HISS run on (11-20) rhombohedral Al2B3P4As surface (R3m), thickness t = 5.2 Å (remark: doubtful: the cells may differ in a second way, such as a distortion that only some of them made, so their differences needn't come from the stated change) finished: electron affinity = 5.08 eV
optB88-vdW run on (110) cubic NaPbIrH6 surface (F-43m), thickness t = 10.4 Å finished: electron affinity = 2.87 eV
HSE06 run on Hg2Zn3S2Te3 (Imm2), (100) surface, 8.4 Å film finished: electron affinity = 4.02 eV
r²SCAN+D4 run on (100) orthorhombic CdZn2S3 surface (Imm2), thickness t = 3.9 Å finished: electron affinity = 3.33 eV
r²SCAN+SOC run on Sr2CN2F2 (P-3m1), (10-11) surface, 9.6 Å film finished: electron affinity = 0.86 eV
EV93 run on tetragonal YSeF (yttrium fluoroselenide) (P4/nmm), (100) face, thickness t = 11.5 Å finished: electron affinity = 3.14 eV
HSE06 run on ordered WS1.4Se0.6, Te on the S site (site 3 of 7) in a sheet, on 1 of 14 sublattice sites (remark: doubtful) finished: electron affinity = 3.48 eV
r²SCAN run on (010) monoclinic Ag2Cu2TeO6 surface (C2/m), thickness t = 4.4 Å (remark: not the ground state) finished: electron affinity = 5.41 eV
HSE06 run on (11-20) trigonal SrCu2Se2 surface (P-3m1), thickness t = 8.2 Å finished: electron affinity = 2.47 eV
HSE06 run on HgGa2Se2, (010) surface slab, t_film ≈ 9 Å, surface ∥ parent {11-20}_hex, S replacing the outermost Se finished: electron affinity = 3.90 eV
HISS run on In4AlP2As3 (Cm), (010) surface, 8.4 Å film finished: electron affinity = 3.73 eV
PBEsol run on (100) tetragonal NaAg2AsO4 surface (I-42m), thickness t = 7.4 Å finished: electron affinity = 5.30 eV